DFT results

Formula  Space group  Case  Functional  Remark  Result
Mg-doped, O-deficient tetragonal Hf0.5Zr0.5O2 (P42/nmc) with Mg on 3.12% of cation sites and compensating vacancies on 1.56% of O sites  -  Zr16Hf15MgO63 SQS supercell, one configuration, matched to the polar phase's (001) plane at 0% biaxial strain, own lowest-energy orientation  HSE06 on r2SCAN+rVV10 geometries  not checked against measurements  theoretical band gap (counting any defect levels) 5.71 eV
the third transition state in the aqueous cleavage of the Si-N bond of Si(NH2)F2-N(SiH3)2 (a cluster model of silicon nitride) by acid hydrolysis with H3O⁺  -  3 further explicit waters, etchant at 1 mol/L, associative path; at this point: H transfer  B3LYP-D4/C-PCM  -  Si–N distance to the leaving group 1.808 Å; imaginary frequency magnitude 1022 1/cm
hydroxylated monoclinic ZrO2(-111), with 4.5 bridging OH per nm²  -  reaction O-H* + InMe3 → O-InMe2* + CH4 (first ligand exchange), in-plane supercell area of 1.33 nm²  RPBE//r2SCAN+rVV10  r2SCAN+rVV10 missed its lab check on barriers  ΔE‡ relative to the adsorbed reactants 0.47 eV; ΔE‡ relative to separated reactants 0.57 eV; transition-state energy relative to the adsorbed products 1.74 eV; overall Ea (max. rise from any state to a later state, incl. desorption) 0.57 eV
surface reaction CCHC(C)CHCCHC_ads → CCHC(C)CHC_ads + CHC_ads over Ru(10-11)  -  -  harmonic transition-state theory on rev-vdW-DF2  this method missed its lab check on barriers  log10 of the rate constant of the forward reaction in s⁻¹ at 200 °C 4.0; log10 of the rate constant of the forward reaction in s⁻¹ at 300 °C 5.7; log10 of the rate constant of the forward reaction in s⁻¹ at 400 °C 6.9; log10 kb (s⁻¹ per site, unit coverages) at 300 °C 3.2
beta-Si3N4  P63/m  Ge on Si's site next to interstitial O, charge -1, spin 1/2, about C1 symmetry, nucleus: Si with 4 N at 1.72 to 1.75 Å, 2.98 Å from the atom with the most spin  r2SCAN on HSE06 geometries  this charge is never the stable one  spin-up minus spin-down electron count in the atom's Voronoi cell 0.000 electrons
gaseous CuBr2⁻  -  singlet, anion of: copper dibromide  ωB97X-D3(BJ)  -  Cu partial atomic charge (Hirshfeld) 0.10 e; partial charge per Br atom (Hirshfeld) -0.55 e
short-circuited Pt(001)/PbTiO3(001)/Pt(001) capacitor with a tetragonal P4mm film  -  25 cation planes thick, ending in TiO2, fcc Pt strained to fit the film, abrupt single-domain model, planes counted from the interface that the polarization points away from  r2SCAN+rVV10  not checked against measurements  average Bader charge of the cations in cation plane 1 2.23 e; average Bader charge of the cations in cation plane 2 1.43 e; average Bader charge of the cations in cation plane 3 2.29 e; average Bader charge of the cations in cation plane 4 1.43 e; average Bader charge of the cations in cation plane 5 2.29 e; average Bader charge of the cations in cation plane 6 1.43 e
Mo((CH3)3CN)2(N(CH3)2)2 adsorbed on Mo(110) precovered with 1.7 N(CH3)2 per nm²  -  in-plane cell area 1.75 nm²  RPBE//rev-vdW-DF2  the same calculation in rev-vdW-DF2 missed its lab check on clean surfaces  surface binding energy of the adsorbate, Eb (negative if bound) 0.49 eV; change in E_ads with respect to the pristine surface (positive = less strongly bound) 0.92 eV
CH2C surface species on a TaSi2(10-12) slab with silicon termination  -  -  r2SCAN+rVV10//rev-vdW-DF2  the same calculation in rev-vdW-DF2 missed its lab check  ΔE_form (ref. CH4(g) and H2(g)) 2.04 eV
amorphous Ta2O5 substrate (OH coverage 4.7 nm⁻²) bearing the MoCl4* and Cl* fragments of MoCl5 in a relaxed configuration where Mo has pulled one O off the surface  -  reaction MoOCl4* + H2 → MoHOCl3* + HCl, at a gas pressure of 10 Pa, in a 1.27 nm² simulation cell  transition-state theory on HSE06-D3(BJ)//r2SCAN+rVV10  not checked against measurements; one patch of a glass that a learned potential made; the precursor's own reaction is doubtful; the reference surface relaxed to a lower form; the slab has a lower form  Arrhenius activation energy at 250 °C, relative to the adsorbed state 1.19 eV; log k (base 10, k in s⁻¹) for the surface reaction from the adsorbed state at 250 °C -1.4; log10 of the rate constant of the reverse reaction in s⁻¹ at 250 °C 8.6; −kB d ln k_des/d(1/T) of the gaseous product at 250 °C 0.39 eV; decadic logarithm of the rate constant for release of the gaseous product from the surface in s⁻¹ at 250 °C 11.4; log10 of the probability of reaction per gas-surface collision at 250 °C -13.6
SiICH3 adsorbate on the Si/Ti-terminated Ti5Si3(0001) facet  -  -  rev-vdW-DF2  the program warned about an electronic state  net QTAIM charge on the adsorbate -0.91 e; Δφ on adsorption at 1.44 nm² per adsorbate 0.06 eV; highest adsorbate normal-mode frequency (harmonic approximation) 3036 1/cm
gallium phosphide  P63mc  intrinsic I1 fault on the (0001) plane  HSE06 on r2SCAN geometries  -  electron potential-energy step across the fault, towards the cation face -0.001 eV
gaseous MoI3  -  name: molybdenum triiodide  ωB97M-V without VV10//ωB97X-D3(BJ)  -  μ 0.00 D
the reaction NbI4* → NbI3* + I* on Si-terminated NbSi2(10-12)  -  -  rev-vdW-DF2  this method puts whole depositions too far uphill; the surface itself rearranges  reaction energy E_rxn, non-interacting separate adsorbates -0.39 eV
tungsten carbide  P-6m2  isolated 1.75 nm thick (11-20) slab, 12-layer slab  DFT (r2SCAN)  magnetic here, unlike the bulk, perhaps spuriously; functionals differ widely on its moments  density of states at the Fermi level 0.194 states/(eV atom)
two-atom system of uncharged Fe and As in free space  -  most stable electronic state found, E = 0 for the dissociated atoms  scalar-relativistic Hartree-Fock  not checked against measurements  E_int at R = 1.2 Å 44.28 eV; E_int at R = 1.3 Å 29.02 eV; E_int at R = 1.4 Å 19.29 eV; E_int at R = 1.5 Å 13.06 eV; E_int at R = 1.6 Å 8.913 eV; E_int at R = 1.8 Å 3.904 eV
transition state of the gas-phase reaction Mo(MeCp)(CO)2(NO) + Si(NH2)4 → Mo(NH2)(CO)2(NO) + Si(NH2)3(cyclo[C(CH3)CHCHCHCH])  -  singlet path, step 2 of 2; second reactant: a molecular model of an amino group; surface modeled: silicon nitride  ωB97X-D3(BJ)  another of the model's groups binds in the highest saddle, which may lie too low  r(Mo–C) of the scissile bond 2.44 Å; Mo-C MBO (bond broken on reaction) 0.80; r(Si–N) of the scissile bond 2.95 Å; Si-N MBO (bond broken on reaction) 0.09; separation of the molybdenum and nitrogen atoms between which the reaction forms a bond 2.14 Å; Mayer bond order (MBO) of the Mo–N bond created during the reaction 0.72
a 4-layer stack of MoSe2 in AbA BcB CbC BaB stacking  -  sites lettered from the bottom, anions in capitals  r2SCAN+rVV10  not checked against measurements  fraction of the CBM state localized on layer 1 from the bottom 19 %; fraction of the CBM state localized on layer 2 from the bottom 38 %; fraction of the CBM state localized on layer 3 from the bottom 34 %; fraction of the CBM state localized on layer 4 from the bottom 9 %
parallel-plate capacitor of wurtzite-type Al0.67Sc0.33N(0001) with both Ir(111) plates grounded  -  thickness 8 cation planes, cation-ordered alloy (zigzag chains of the less abundant cation), fcc-Ir strained in plane to the ferroelectric, atomically sharp interfaces, monodomain  LDA on r2SCAN+rVV10 geometries  the same calculation in r2SCAN+rVV10 missed its lab check; includes any change in the interface's bonding  change in electron barrier height on polarisation reversal (pointing away from the electrode minus towards it) -0.40 eV
complex formation step C2H3N + [In(H2O)6]³⁺ ⇌ [In(C2H3N)(H2O)5]³⁺ + H2O in aqueous medium  -  ligand, in any protonation state: acetonitrile  r2SCAN-D4/SMD//B3LYP-D4 with 12 explicit outer waters  the same calculation in ωB97M-V/SMD missed its lab check; the method's mean absolute error on like measurements is 1.9 log units  log stability constant (log₁₀ K) at 25 °C -0.5
lone Ta ad-atom on Cu(111)  -  prior to any reaction with the substrate  RPBE  the same calculation in r2SCAN+rVV10 missed its lab check  Eb = E_slab + E_atom − E_slab+atom 3.33 eV
AlB2-type scandium diboride  -  -  r2SCAN + Boltzmann transport  this method missed its lab check  electron mean free path λ along a at 295 K, from the ρλ product and the phonon-limited resistivity 12.2 nm; λc at 295 K, electron mean free path from (ρλ)_c/ρph,c 13.4 nm; a-axis electron mean free path at 295 K (current-weighted average) 13.5 nm; current-weighted electron MFP along c at 295 K 14.8 nm
formation of Ir(CH2CHCH2)(SiH3)2(CO)3 from Ir(CH2CHCH2)(CO)3 and Si2H6 by gas-phase oxidative addition  -  -  ωB97M-V//ωB97X-D3(BJ)  this method missed its lab check on activation energies; part of the path wasn't followed, so the barrier may be higher  activation enthalpy at 298 K relative to the separated reactants on the singlet surface 66.9 kJ/mol
B1 magnesium oxide  -  vacancy–lithium defect pair (V_{Mg}–Li_{Mg}), ground-state configuration in each charge state  hybrid DFT (HSE06)  the pair may not be bound; the supercell may bias an open shell's anisotropy; not checked against measurements  min. slope of formation energy vs. (001) biaxial tensile strain across orientational variants of the defect, q = -2, EF = VBM -83 meV/%; biaxial strain coefficient of the defect formation energy ((001) plane, tensile positive), highest value over all orientations, charge state -2, Fermi energy at the valence-band edge -59 meV/%; strain derivative of the defect formation energy for uniaxial stress along [110] (tensile strain positive), charge state -2, EF at the VBM, minimum over defect orientations -48 meV/%; max. dE_f/dε over orientations (uniaxial stress ∥ [110], tensile ε > 0, q = -2, EF = E_VBM) -12 meV/%